DFT results

| formula | symmetry | functional | result |
|---|---|---|---|
| Ag3I2Br | Pmmm | GLLB-SC | calculated offset of the lowest direct bandgap above the fundamental bandgap with the GLLB-SC functional 0.41 eV |
| RbUBe₄As₄ | P4/mmm, no. 123 | r²SCAN | volume 18.8 A^3/atom |
| NaSnN | P6₃mc, no. 186 | HSEsol | formation energy -0.12 eV/atom |
| KBiP2S6 | P21 | r²SCAN+rVV10 | decomposition energy for release of solid S 0.63 eV per S atom; weight loss as sulfur in the first decomposition step 11.2 % |
| ScGaTe₃ | P3m1, no. 156 | r²SCAN+D4 | magnetization M 0.00 Bohr magnetons per atom |
| Co2TiIn | Fm-3m | r²SCAN | formation energy -0.27 eV/atom |
| C₁₀H₁₀O₄S₂ | P1̄, no. 2 | r²SCAN+D4 | formation energy -0.35 eV/atom |
| FeNiGe | P-62m | r²SCAN | magnetization M 0.00 Bohr magnetons per atom |